amorphous gallium-zinc oxide (2:1 Ga:Zn), 14 non-hydroxyl O atoms (those within 4 Å of the defect) at interstitial H (charge +1; as a hydroxyl; nearest metals Ga at 2.3 Å, Ga at 2.4 Å, Ga at 2.6 Å, Zn at 2.6 Å and Zn at 3.0 Å) by DFT (r2SCAN) (remark: not checked against measurements; a learned potential made the glass; without the cell's charged background, about 0.2 eV higher per unit of positive charge) => mean initial-state ΔE$_B$(O 1s) relative to the same atoms with no defect 0.20 eV
amorphous indium-zinc oxide (1:1 In:Zn), O atom (bonded to 1 In and 3 Zn; 3.12 Å from the defect) at an O vacancy holding one H (charge +1; as H on metal; the missing O was bonded to 1 In and 2 Zn; nearest metals Zn at 1.8 Å, Zn at 1.9 Å, In at 2.4 Å, In at 3.4 Å and Zn at 3.5 Å) by DFT (r2SCAN) (remark: not checked against measurements; a learned potential made the glass; without the cell's charged background, about 0.2 eV higher per unit of positive charge; with the core hole its sign may differ) => initial-state contribution to the O 1s binding energy shift from the average over O atoms in the defect-free film -0.27 eV, initial-state ΔBE(O 1s) vs. the same atom without the defect 0.09 eV
ordered Mg$_{0.25}$Zn$_{0.75}$Se in P$\bar{4}$3m, tin on the zinc site, an ordered alloy by DD-RSH-CAM => d$_{min}$(Sn–Se), q = +2 2.54 angstrom, tin displacement from the lattice site in the +2 charge state 0.00 angstrom, d$_{min}$(Sn–Se), q = +1 2.68 angstrom, tin displacement from the lattice site in the +1 charge state 0.00 angstrom, d$_{min}$(Sn–Se), q = 0 2.81 angstrom, tin displacement from the lattice site in the 0 charge state 0.04 angstrom
amorphous In-Ga-Zn oxide (In:Ga:Zn = 4:1:1), O atom (bonded to 2 In and 1 Ga; 2.87 Å from the defect) at interstitial H (charge +1; as a hydroxyl; nearest metals In at 2.5 Å, In at 2.5 Å, In at 2.8 Å, In at 3.0 Å and In at 3.3 Å) by DFT (r2SCAN) (remark: not checked against measurements; a learned potential made the glass; without the cell's charged background, about 0.2 eV higher per unit of positive charge; with the core hole its sign may differ) => initial-state contribution to the O 1s binding energy shift from the average over O atoms in the defect-free film 0.12 eV, initial-state ΔBE(O 1s) vs. the same atom without the defect 0.03 eV
hexagonal gallium mononitride, boron on the gallium site complexed with an interstitial beryllium atom, charge +2, Cs symmetry, local vibrational mode: the 12th highest of 13, shared by the defect's Be and B, in a phonon gap by DFT (r2SCAN) => mode kinetic energy fraction on the defect Be 0.34, mode kinetic energy fraction on the defect B 0.17, modal KE fraction (N neighbour, 1.55 Å from defect B) 0.10, modal KE fraction (N neighbour, 1.56 Å from defect B) 0.09, mode KE fraction on one Ga (2.46 Å from defect Be) 0.04, mode KE fraction on one Ga (2.45 Å from defect Be) 0.04
IrO2 in P42/mnm, S trapped at a vacancy of O by RPBE on rescaled r2SCAN geometries (remark: not checked against measurements) => log10 of the vacancy-to-host-atom ratio at which half of the sulfur is trapped at 100 °C -69.4, log10 of the vacancy-to-host-atom ratio at which half of the sulfur is trapped at 400 °C -38.6, log10 of the vacancy-to-host-atom ratio at which half of the sulfur is trapped at 800 °C -24.2
near-interface oxygen interstitial in SiO$_2$/4H-SiC(1$\bar{1}$00), 0.0 Å into the 4H-SiC from interface 2, bonded to 2 Si at charge +1, bonded to 2 Si at charge -2 by hybrid DFT (HSE06) (remark: one site in one model; the defect moves or rebonds away from this site) => total spin moment in charge state 0 0.00 μB, shortest bond length of the O atom, to Si, charge state 0 1.629 angstrom, IAO charge on the oxygen atom (q = 0) -0.89 e
amorphous SiO2 with 4.1 OH per nm², reaction (O)2ZrCl2* + H2O → (O)2ZrCl(OH)* + HCl (co-reactant's ligand exchange; following O-H* + ZrCl4 → O-ZrCl3* + HCl and then O-H* + O-ZrCl3* → (O)2ZrCl2* + HCl; the grafted Zr is bonded to two O and one OH of the surface), 1.45 nm² cell by HSE06-D3(BJ)//r2SCAN+rVV10 with a ωB97M-V cluster correction (remark: not checked against measurements; includes a rearrangement of the surface; one patch of a glass that a learned potential made) => E$_{ads}$ before reaction (negative = bound) -1.05 eV
osmium in P6$_3$/mmc, substitutional manganese by RPBE on r2SCAN geometries (remark: not checked against measurements) => E$_{sol}$(Mn) vs. bulk Mn -0.11 eV
Cu substituting for Ni at the Σ5 (210)[001] symmetric tilt grain boundary in fluorite NiSi$_2$, most stable site, one solute atom per 1.30 nm² by DFT (r2SCAN) => smallest Cu-Si spacing around the Cu solute 2.33 angstrom, smallest Cu-Ni spacing around the Cu solute 2.39 angstrom, net Bader charge of the Cu solute -0.10 e, atomic volume of the Cu solute (Voronoi) 13.4 Å^3
ordered In$_{0.5}$Al$_{0.5}$P in P$\bar{4}$m2, tungsten on the aluminum site by DFT (r2SCAN) (remark: the spin is unsure) => number of unpaired spins in charge state +2 1, number of unpaired spins in charge state +1 2, number of unpaired spins in charge state -1 0.0, μ_W in the PAW sphere at defect charge state q = +2 0.78 μB, μ_W in the PAW sphere at defect charge state q = +1 1.46 μB
layered hexagonal (held flat) Zn0.67Mg0.33O with Li on 4.17% of the cation sites and compensating vacancies on 2.08% of the O sites, stress-free, one quasi-random Zn30Mg16Li2O47 cell by r2SCAN+rVV10 => volume per cation 22.17 Å^3, c/a 1.250
clean TiO$_2$ anatase (101), reaction Ti(OiPr)4 → Ti(OiPr)3* + OiPr* (dissociative adsorption), 1.16 nm² cell by r2SCAN+rVV10 (remark: crowded by its periodic images; the saddle covers only a later part of the step) => change in activation energy on including ZPE, with the adsorbed state as the initial state -0.04 eV, ZPE correction to the transition state energy, referenced to the separated reactants -0.04 eV
amorphous In-Ga-Zn oxide (In:Ga:Zn = 5:1:3), hydroxyl's O at interstitial H (charge +1) by HSE06 ΔSCF on r2SCAN geometries (remark: a learned potential made the glass; without the cell's charged background, about 0.2 eV higher per unit of positive charge; some sites aren't minima in HSE06; some sites include a lasting rearrangement of the glass) => average O 1s binding energy shift of 25 sites with respect to the O average in the defect-free film 1.43 eV, O 1s chemical shift with respect to the average O 1s binding energy in the defect-free film, lowest of 25 sites 0.68 eV, O 1s chemical shift with respect to the average O 1s binding energy in the defect-free film, highest of 25 sites 2.08 eV, O 1s core-level shift (CLS) from the mean O 1s binding energy of the defect-free film, averaged over the 8 sites with 2 In and 1 Zn nearest neighbours 1.40 eV, O 1s BE shift vs. the defect-free film's O mean (average of the 7 sites with 3 In as bonded neighbors) 1.35 eV
zinc-blende SiGe in F-43m, vacancy of Ge next to interstitial O, an ordered alloy, charge 0, C2v symmetry, local vibrational mode: the 2nd highest of 5, mostly of atoms other than the defect's O by HSE06 at r2SCAN's lattice => harmonic mode frequency ω (64-site supercell, Brillouin zone sampled at one point) 545 cm^-1
clean AlN(11-20), neutral S atom on N's site, 1.07 nm² cell by r2SCAN+rVV10 (remark: this method missed its lab check; the reference has a trapped carrier, so it depends on that one's depth) => segregation energy from the fifth atomic layer to the top atomic layer, negative if favourable -3.11 eV, segregation energy from the fifth atomic layer to the second atomic layer (negative if favourable) -1.38 eV, segregation energy to the third atomic layer referenced to the fifth, negative if favourable -0.74 eV, segregation energy from the fifth atomic layer to the fourth atomic layer (negative if favourable) -0.31 eV
Ru at the Σ3 (112)[1$\bar{1}$0] symmetric tilt grain boundary of bcc W, one solute atom per 0.74 nm² by DFT (r2SCAN) (remark: this method missed its lab check) => solute binding energy at the most stable site relative to a substitutional site in bulk W, negative if bound -0.63 eV
iridium in Fm$\bar{3}$m, zinc replacing iridium at the 60-degree (1/2)⟨110⟩ dislocation, Burgers vector 1/2⟨110⟩, line along ⟨110⟩, glide plane (111), one defect per 8.1 Å of line by DFT-PBEsol => core-centre distance of the minimum-energy site 3.6 angstrom
bare Ge(100), with buckled dimers (p(2×2)), reaction MeOH → OMe* + H* (dissociative adsorption), 1.28 nm² cell by r2SCAN+rVV10 => change in activation energy on including ZPE, with the adsorbed state as the initial state -0.19 eV, ZPE correction to the transition state energy, referenced to the separated reactants -0.11 eV, zero-point energy correction to the adsorption energy before reaction 0.07 eV, ZPE correction to the reaction energy, separated reactants → product -0.05 eV
Pd at the Σ17 (410)[001] symmetric tilt grain boundary in fcc Cu, one solute atom per 0.79 nm² by DFT-PBEsol (remark: only its sign in r2SCAN was checked against measurements) => solute-induced change in the work of separation per solute atom in the Rice-Wang model, solute staying where cleavage leaves it (negative = embrittling) 0.46 eV
zircon (ZrSiO$_4$), aluminum on the silicon site complexed with fluorine on the oxygen site, charge -1, spin 1/2, about Cs symmetry, nucleus: F with 1 Al at 1.74 Å and 2 Zr at 2.25 to 2.36 Å, part of the defect, 2.25 Å from the atom with the most spin by r2SCAN on HSE06 geometries => Voronoi spin population of the atom 0.034 electrons
thermal ALD of Ni2Al3 on Al-terminated Ni2Al3(10-11) from Ni(EtCp)2, then Al(CH3)2Cl, then H2, doses: 10 Pa for 2 s then 100 Pa for 10 s then 100 Pa for 10 s, with 5 s purges by a mean-field microkinetic model on optB88-vdW//rev-vdW-DF2 (worse than guessing on published processes) (remark: this model missed its lab check; the model has no sink for the precursor's carbon, so any that stays limits growth; no growth of Ni2Al3, with solid C favoured; that may be false, as this functional puts deposition too far uphill; the co-reactant alone keeps depositing its own metal; not yet steady) => net Al deposition per ALD cycle at 400 °C 0.42 atoms/nm², net Ni deposition per ALD cycle at 400 °C 0.00 atoms/nm²
equilibrium [Sn(H$_2$O)$_5$]²⁺ + C$_{10}$H$_{12}$N$_2$O$_8$⁴⁻ ⇌ [Sn(C$_{10}$H$_{12}$N$_2$O$_8$)]²⁻ + 5 H$_2$O in aqueous solution, ligand, in any protonation state: ethylenediaminetetraacetate by PBE0-D3(BJ)/SMD//B3LYP-D4 with 12 explicit outer waters (remark: the same calculation in ωB97M-V/SMD missed its lab check; the method's mean absolute error on like measurements is 3.3 log units) => decadic logarithm of the complexation constant at 25 °C 31.5
amorphous oxide with a metal composition of In:Ga:Zn = 2:1:3, Ga atom (bonded to 4 O; 3.18 Å from the defect) at an O vacancy (charge 0; the missing O was bonded to 2 In, 1 Ga and 1 Zn; nearest metals In at 2.3 Å, In at 2.4 Å, Zn at 2.5 Å, Ga at 3.0 Å and Zn at 3.2 Å) by LAK on r2SCAN geometries (remark: such values missed their lab check; a learned potential made the glass) => NQCC C_Q for Ga-71 19.2 MHz
GaSb in F-43m, in biaxial tension in (100), equal strains in the plane, free along its normal by DFT (r2SCAN) (remark: on a coarse k-mesh that may miss the band edges) => E$_g$ at σ$_{max}$(r2SCAN) 0.00 eV
4H-SiC in P63mc, Re on Si's site, 4H polytype, charge +1, spin 1, on the quasi-cubic site of Si, about C3v symmetry, nucleus: Si with 4 C at 1.88 to 1.90 Å, 3.16 Å from the atom with the most spin, mean of 9 alike by DD-PBE0 on HSE06 geometries => Voronoi spin population of the atom 0.024 electrons
oxygen vacancy in amorphous tin–zinc oxide (Sn:Zn atomic ratio 1:2), mean over 5 sites with 2 Sn + 2 Zn around the O site by hybrid DFT (HSE06) (remark: a learned potential made the glass; probably too shallow; leaves out levels buried in the valence band; some of its traps are shallow in r2SCAN, and may ionise in a larger cell) => occupied KS defect level relative to the CBM, charge state 0 -1.40 eV
atomic F adsorbed on Si-terminated tetragonal WSi2(112) precovered with 12.9 O per nm², 1.24 nm² cell by rev-vdW-DF2 (remark: the surface itself rearranges; may include a further rebuilding of the surface) => total net Bader charge summed over the adsorbate atoms -0.84 e, Δφ on adsorption -0.07 eV, ω$_{max}$ of the adsorbate (harmonic) 705 cm^-1
amorphous oxide with a metal composition of In:Ga:Zn = 2:3:1, O atom (bonded to 1 In, 1 Ga and 2 Zn; 2.81 Å from the defect) at interstitial H (charge -1; as a hydroxyl; nearest metals Ga at 2.3 Å, In at 2.7 Å, In at 2.8 Å, In at 3.1 Å and Ga at 3.2 Å) by HSE06 on r2SCAN geometries (remark: such values missed their lab check; a learned potential made the glass; it may ionize in a larger cell; metals trap two of the electrons, and in HSE06 such forms are almost never as stable as charge +1) => ¹⁷O quadrupolar coupling constant C_Q 2.48 MHz
amorphous gallium-zinc oxide (5:1 Ga:Zn), Zn atom (bonded to 4 O at 1.91 to 2.07 Å), defect-free, quenched sample 3 by LAK on r2SCAN geometries (remark: such values missed their lab check; a learned potential made the glass) => nuclear quadrupole coupling constant C_Q of ⁶⁷Zn -13.7 MHz
SH-decorated Ge dangling bond with three Ge back-bonds near the HfO$_2$/Ge(001) interface, 0.6 Å into the Ge from interface 2, the lower (001) face of Ge against HfO2 by HISS (remark: one site in one model; the site was built around H, so may be tight; a lower structure may be missing; the passivant also bonds to other atoms; includes a wider rearrangement of the stack; a nearby site is lower; a lower state of another sort isn't counted; its depth differs with its charge; not checked against measurements) => passivation reaction energy (negative if exothermic) exchanging atoms with orthorhombic S8 and H2 molecules (Fermi level at mid-gap of Ge) -1.79 eV, H$_2$S passivation energy E$_{pass}$ with 1/2 H$_2$ evolved (E$_F$ = E$_v$ + E$_g$/2 of Ge, exothermic if negative) -1.29 eV
the reaction Ni(CH2CHCH2)(Cp)* → Ni(CH2CHCH)(Cp)* + H* on Ni-terminated δ-Ni2Si(100) (axes b < a < c) precovered with 1.9 CH2CHCH2 per nm², 1.05 nm² cell by harmonic transition-state theory on optB88-vdW//rev-vdW-DF2 (remark: the same calculation in rev-vdW-DF2 missed its lab check on clean surfaces' barriers; the layer rearranges into a higher form than its reference, and a lower one may exist; may be too fast, as any rise to the separated fragments isn't counted) => log₁₀ of the reaction probability per gas-surface collision at 300 °C, without blocking by the layer 0.0